Task: estimate the PBEsol result for ZrRuFeGe in F-43m.
Answer: longitudinal speed of sound in a polycrystal 6.037 km/s, transverse speed of sound in a polycrystal 3.185 km/s and elastic Debye temperature 438.5 K

Q: What does PBEsol give for FeNi4Cu2 in C2/m?
A: The longitudinal speed of sound in a polycrystal is 5.910 km/s, the transverse speed of sound in a polycrystal is 3.076 km/s and the elastic Debye temperature is 464.6 K.

Q: What does PET-OMat-S (machine-learned potential) give for MoCr4Al in F-43m?
A: The longitudinal speed of sound in a polycrystal is 6.975 km/s, the transverse speed of sound in a polycrystal is 3.587 km/s and the elastic Debye temperature is 509.9 K.

Task: estimate the PET-OMat-S (machine-learned potential) result for A15 Ta3Sn.
Answer: longitudinal speed of sound in a polycrystal 3.926 km/s, transverse speed of sound in a polycrystal 1.565 km/s and elastic Debye temperature 198.4 K

Task: estimate the PBEsol result for B2 nickel monoaluminide.
Answer: longitudinal speed of sound in a polycrystal 6.783 km/s, transverse speed of sound in a polycrystal 3.591 km/s and elastic Debye temperature 525.3 K

Q: What does HSE06 give for NiPd3 in Cmmm?
A: The longitudinal speed of sound in a polycrystal is 4.860 km/s, the transverse speed of sound in a polycrystal is 2.509 km/s and the elastic Debye temperature is 344.1 K.

Task: estimate the MEAM (force field) result for TiCo7 in Fm-3m.
Answer: longitudinal speed of sound in a polycrystal 5.633 km/s, transverse speed of sound in a polycrystal 2.559 km/s and elastic Debye temperature 380.9 K

Task: estimate the PBEsol result for FeCoPd in Pnma.
Answer: longitudinal speed of sound in a polycrystal 5.253 km/s, transverse speed of sound in a polycrystal 2.397 km/s and elastic Debye temperature 348.6 K

Q: What does LDA give for Ba3GeO in Pm-3m (on the lattice of Ba3SnO)?
A: The longitudinal speed of sound in a polycrystal is 3.698 km/s, the transverse speed of sound in a polycrystal is 2.195 km/s and the elastic Debye temperature is 231.4 K.

Task: estimate the vdW-DF2 result for Ta2MnIn in P4/mmm.
Answer: longitudinal speed of sound in a polycrystal 4.115 km/s, transverse speed of sound in a polycrystal 2.120 km/s and elastic Debye temperature 267.6 K

Task: estimate the r²SCAN+rVV10 result for Mn2Ir4GaAl in P4/mmm.
Answer: longitudinal speed of sound in a polycrystal 5.183 km/s, transverse speed of sound in a polycrystal 2.775 km/s and elastic Debye temperature 386.4 K

Task: estimate the MACE-MPA-0 (machine-learned potential) result for NaAg3HfS4 in P-43m.
Answer: longitudinal speed of sound in a polycrystal 3.354 km/s, transverse speed of sound in a polycrystal 1.797 km/s and elastic Debye temperature 201.6 K

Q: What does SevenNet-l3i5 (machine-learned potential) give for Sc2Ti2O7 in Fd-3m?
A: The longitudinal speed of sound in a polycrystal is 8.729 km/s, the transverse speed of sound in a polycrystal is 4.638 km/s and the elastic Debye temperature is 694.6 K.

Q: What does rev-vdW-DF2 give for NaCl-type mercury(II) sulfide?
A: The longitudinal speed of sound in a polycrystal is 3.314 km/s, the transverse speed of sound in a polycrystal is 1.472 km/s and the elastic Debye temperature is 178.7 K.
Experiment gives HgS (cinnabar, P3121) a longitudinal speed of sound of 2.4 km/s and a transverse speed of sound of 1.27 km/s. Experiment gives HgS (phase not stated) a Debye temperature of 152 K (calorimetric, extrapolated to 0 K).

Q: What does PBEsol give for CrMn2Ir in Fm-3m (remark: doubtful: the cell is unstable against strain in DFT)?
A: The longitudinal speed of sound in a polycrystal is 5.011 km/s, the transverse speed of sound in a polycrystal is 2.649 km/s and the elastic Debye temperature is 378.3 K.

Q: What does r2SCAN give for ScSeO in P-1 (remark: doubtful)?
A: The longitudinal speed of sound in a polycrystal is 4.283 km/s.

Task: estimate the PET-OMat-S (machine-learned potential) result for Y2PdAg in Fm-3m.
Answer: longitudinal speed of sound in a polycrystal 3.882 km/s, transverse speed of sound in a polycrystal 1.808 km/s and elastic Debye temperature 213.7 K

Q: What does MACE-MPA-0 (machine-learned potential) give for V6RuPd in Pm-3?
A: The longitudinal speed of sound in a polycrystal is 6.005 km/s, the transverse speed of sound in a polycrystal is 3.063 km/s and the elastic Debye temperature is 429.2 K.

Q: What does PBEsol give for Co2CuAl in P4/mmm?
A: The longitudinal speed of sound in a polycrystal is 6.416 km/s, the transverse speed of sound in a polycrystal is 3.468 km/s and the elastic Debye temperature is 518.0 K.

Task: estimate the MACE-MPA-0 (machine-learned potential) result for Bi2Pb2O7 in Fd-3m.
Answer: longitudinal speed of sound in a polycrystal 4.629 km/s, transverse speed of sound in a polycrystal 2.436 km/s and elastic Debye temperature 327.8 K

Task: estimate the MACE-MPA-0 (machine-learned potential) result for half-Heusler ZrPdPb.
Answer: longitudinal speed of sound in a polycrystal 3.961 km/s, transverse speed of sound in a polycrystal 1.996 km/s and elastic Debye temperature 235.3 K

Q: What does r2SCAN give for ReCoIn in I4mm?
A: The longitudinal speed of sound in a polycrystal is 4.710 km/s, the transverse speed of sound in a polycrystal is 2.415 km/s and the elastic Debye temperature is 327.5 K.

Q: What does MACE-MPA-0 (machine-learned potential) give for Ag3BiO4 in P-43m?
A: The longitudinal speed of sound in a polycrystal is 3.286 km/s, the transverse speed of sound in a polycrystal is 1.166 km/s and the elastic Debye temperature is 150.8 K.

Task: estimate the EAM (force field) result for TaCoCu4 in F-43m.
Answer: longitudinal speed of sound in a polycrystal 4.510 km/s, transverse speed of sound in a polycrystal 2.308 km/s and elastic Debye temperature 331.0 K